DFT-r2SCAN run on BaLa (P-3m1) finished: energy of formation = 0.12 eV/atom
DFT-PBEsol run on α-vanadia (Pmmn, orthorhombic) finished: lowest optical phonon at the zone centre (negative if imaginary) = 63.07 cm⁻¹